{"formula": "Al3P2As", "sg": "C2/c", "xc": "r2SCAN", "volume [Å^3/atom]": 16.7}
{"formula": "intermetallic CoPd2", "sg": "Immm", "case": "parallel magnetic moments", "xc": "PBEsol", "volume [Å^3/atom]": 13.4}
{"formula": "AlWTiHf2N5", "sg": "Imm2", "case": "+2% strain applied along the [010] axis", "xc": "PET-OMat-S (machine-learned potential)", "strain energy per atom [meV per atom]": 5.724, "stress along the uniaxial loading direction (positive for tension) [GPa]": 8.514}
{"formula": "Rb3TaSeTe3", "sg": "R3m", "xc": "rSCAN", "hole conductivity effective mass (directional harmonic mean) [m_e]": 0.878}
{"formula": "strontium lead hydride Sr2PbH8", "sg": "C2/m", "xc": "PBEsol", "hole conductivity effective mass (directional harmonic mean) [m_e]": 1.698}
{"formula": "hafnium titanium carbide HfTi2C2", "sg": "P3m1", "xc": "LDA", "D(E) averaged from about 0.2 eV below to about 0.2 eV above EF [states/eV per atom]": 0.388}
{"formula": "intermetallic TiPdNiAl", "sg": "P-6m2", "case": "under biaxial strain of -1% in the (10-10) plane", "xc": "EAM (force field)", "volume [Å^3/atom]": 16.1}
{"formula": "VNi2Si2", "sg": "I4/mmm", "xc": "r2SCAN", "D(E) averaged from about 0.2 eV below to about 0.2 eV above EF [states/eV per atom]": 0.312, "spin polarization P close to the Fermi level [%]": -55.56, "maximum local spin moment [μ_B]": 1.083}
{"formula": "AgC4P3", "sg": "Ima2", "xc": "r²SCAN+D3(BJ)", "calculated smallest valence-to-conduction band gap at the same k-point [eV]": 0.186}
{"formula": "CdFeC2O6", "sg": "R-3", "case": "spins alternating (10-10) planes", "xc": "r2SCAN", "maximum local spin moment [μ_B]": 3.551}
{"formula": "La4Ni6Au2SiGe7", "sg": "I-42m", "xc": "r2SCAN", "volume [Å^3/atom]": 17.8}
{"formula": "C7H10O5", "sg": "P2_1", "case": "at a pressure of 6 GPa", "xc": "HSE06+D3(BJ)", "electron band mass [m_e]": 3.75}
{"formula": "InAl3As2P2", "sg": "Pm", "xc": "vdW-DF2", "hole conductivity effective mass (directional harmonic mean) [m_e]": 0.283}
{"formula": "magnesium zinc molybdenum oxide MgZnMo2O8", "sg": "P2", "xc": "rSCAN", "calculated band gap [eV]": 2.74}
{"formula": "intermetallic CuCo2Sn2", "sg": "Pmma", "case": "(100) in-plane biaxial strain of +1.6%, no out-of-plane cell relaxation", "xc": "r2SCAN", "magnetization M [Bohr magnetons per atom]": 0.37}
{"formula": "Pb4Cd2Te5Se", "sg": "C2/m", "xc": "HSE06", "calculated smallest valence-to-conduction band gap at the same k-point [eV]": 0.737}